GGA-PBE predicts that neutral V<sub>Y</sub> in monoclinic Y<sub>2</sub>GeSiO<sub>7</sub> (Cm) (33-atom cell, μ<sub>i</sub> = μ<sub>i</sub>(pure element)) (remark: doubtful: it includes the strain energy of another functional's geometry) has an E<sub>form</sub> of 14.51 eV. LDA gives a sheet of monoclinic Sn<sub>4</sub>HfS<sub>10</sub> (C2/m) (number of layers: 1) (remark: doubtful: the k-mesh, or the interpolation on it, may be too coarse) a directional harmonic mean hole mass ⟨1/m<sub>h</sub>*⟩⁻¹ of 0.343 m_e. GGA-PBE gives Ga<sub>Mg</sub> in trigonal Cu<sub>3</sub>MgS<sub>2</sub>Se<sub>2</sub> (P3m1) (on 1 of 4 sublattice sites) a near-Fermi-level density of states (DOS, window half-width ≈ 0.4 eV) of 0.580 states/eV per atom. GGA-PBEsol gives Se<sub>B</sub> in orthorhombic BC<sub>2</sub>N (Pmm2) (on 1 of 8 sublattice sites) an a of 2.562 angstrom, a b-axis length of 2.630 angstrom, a cell parameter along the c axis of 3.783 angstrom, an average nearest-neighbor distance at the 4-coordinate dopant site of 1.966 angstrom and a volumetric strain based on volume per atom of 9.127 %. revPBE+D3(BJ) gives monoclinic ordered BiSb<sub>3</sub>Se<sub>0.5</sub>S<sub>0.5</sub>Te<sub>5</sub> (Pm) an average volume per atom of 29.8 Å³/atom. PBE+D4 predicts that orthorhombic CuAg<sub>2</sub>Sb (Pmn2<sub>1</sub>) has a near-Fermi-level density of states (DOS, window half-width ≈ 0.2 eV) of 0.236 states/eV per atom. GGA-PBE predicts that S<sub>P</sub> (site 1 of 2) in monoclinic Ga<sub>2</sub>InAl<sub>3</sub>P<sub>3</sub>As<sub>3</sub> (Cm) (on 1 of 9 sublattice sites) (remark: doubtful: it includes the strain energy of another functional's geometry) has a substitution energy of 0.41 eV. optB88-vdW gives a (100) film of FeLaSi (slab thickness of about 8 Å, indexed in the ordered cell, La atoms nearest the surface replaced with Y) a net magnetization of 0.37 Bohr magnetons per atom. GLLB-SC gives orthorhombic ordered Cd<sub>0.75</sub>Zn<sub>0.25</sub>Te<sub>0.5</sub>Se<sub>0.5</sub> (Amm2) an electron effective mass m* of 0.09 m_e. GGA-PBEsol gives Ba2PbZn3O6 (C2) an average volume per atom of 16.2 Å³/atom. GGA-PBEsol predicts that neutral H<sub>i</sub> in trigonal Mo<sub>2</sub>NbCN<sub>2</sub> (P3m1) (24 atoms per supercell) has a near-Fermi-level density of states (DOS, window half-width ≈ 0.4 eV) of 0.330 states/eV per atom. Experimentally, CuAlS2 (I-42d) has a band gap of 3.49 eV (chalcopyrite). HSE gives chalcopyrite copper aluminum sulfide (I-42d) a calculated bandgap energy of 3.04 eV. AM05 gives γ-YDS(010) (5.4 Å thick) an EA of 1.97 eV. r2SCAN+D3(BJ) predicts that Ti substituting for Sb (site 3 of 3) in BiSb3SeTe5 (Cm) (1 in 9) has a calculated electronic gap between occupied and empty levels of 0.000 eV. RPBE gives tetragonal ordered Hf<sub>2</sub>Al<sub>0.25</sub>Ga<sub>0.75</sub> (P422) (remark: doubtful: it includes the strain energy of another functional's geometry) a mixing enthalpy with respect to I4/mcm Hf<sub>2</sub>Ga and I4/mcm Hf<sub>2</sub>Al of -0.019 meV per atom. LDA predicts that a sheet of monoclinic ordered WS<sub>0.5</sub>Se<sub>1.5</sub> (C2/m) (2-layer) has a directional harmonic mean hole mass ⟨1/m<sub>h</sub>*⟩⁻¹ of 1.145 m_e. GGA-PBEsol gives neutral V<sub>Se</sub> in a sheet of titanium(IV) selenide (TiSe<sub>2</sub>) (36 atoms per supercell) a WF of 5.21 eV. In the lab, InSb (zincblende, F-43m) shows an electron affinity of 4.59 eV (298 K). HSE gives wurtzite indium(III) antimonide(10-10) (8.1 Å thick) an EA of 3.69 eV. MACE-MPA-0 (machine-learned potential) predicts that monoclinic ordered Sn<sub>0.5</sub>GeSi<sub>5.5</sub>C (Cm) has an arithmetic mean of the Voigt and Reuss shear moduli of 33.75 GPa, a VRH Young's modulus of 86.93 GPa, a largest normal-mode wavenumber at the simulation cell's Brillouin-zone center of 554.9 cm^-1 and a mixing enthalpy with respect to Cm Ge<sub>3</sub>Si<sub>11</sub>C<sub>2</sub> and Cm Sn<sub>3</sub>Si<sub>11</sub>C<sub>2</sub> of 14.08 meV per atom. GGA-PBEsol gives L10 PtCo(110) (P4/mmm) (7.5 Å thick) a near-Fermi-level density of states (DOS, window half-width ≈ 0.2 eV) of 1.461 states/eV per atom and a largest single-site spin moment (m<sub>max</sub>) of 1.973 Bohr magnetons. GGA-PBEsol gives orthorhombic NiCoSi<sub>4</sub>(100) (Pmmn) (3.8 Å thick) a surface formation energy of 1.74 J/m². GGA-PBE gives monoclinic W<sub>3</sub>Ge<sub>2</sub>Si<sub>4</sub>(001) (C2/m) (4.5 Å thick) a near-Fermi-level density of states (DOS, window half-width ≈ 0.2 eV) of 0.485 states/eV per atom. GGA-PBEsol gives cubic germanium(IV) nitride (Ge<sub>3</sub>N<sub>4</sub>) (I-43d) an average high-frequency dielectric constant of 5.821. GGA-PBE predicts that neutral V<sub>N</sub> (next to 6 Al) in cubic ordered Sc<sub>0.25</sub>Al<sub>0.75</sub>N (Pm-3m) (32 atoms per supercell) has a calculated largest eigenvalue gap in the neighborhood of the Fermi level of 2.143 eV and a calculated electronic gap between occupied and empty levels of 0.000 eV.